First-principles data

Task: estimate the DFT (r2SCAN) result for Au₃CuGa₂ in Pmmn.
Answer: mean Bader effective charge Q_B of Cu 0.26 e, mean Bader effective charge Q_B of Au -0.53 e and mean Bader effective charge Q_B of Ga 0.67 e

Task: estimate the DFT (r2SCAN) result for La₂MgPd₄Zn₃ in P4̄m2.
Answer: mean La Bader volume 22.6 Å³, mean Mg Bader volume 6.8 Å³, mean Pd Bader volume 24.2 Å³ and mean Zn Bader volume 16.1 Å³